Computed values

When CoAuIn(112̄0) [P3m1, no. 156] (slab thickness = 4.4 Å) is calculated with HSEsol, the calculated band-gap energy is 0.00 eV. When Rb2CdSbH [P21/m] is calculated with HSE, the cell volume per atom is 35.3 A^3/atom. When V₆W₅Mo(001) [Immm, no. 71] (slab thickness = 12.9 Å) is calculated with HSE, the workfunction is 4.95 eV. When the (100) surface of EuHBr [P4/nmm] (4.1 Å film) is calculated with GGA-PBEsol, the maximum local spin moment is 6.702 Bohr magnetons.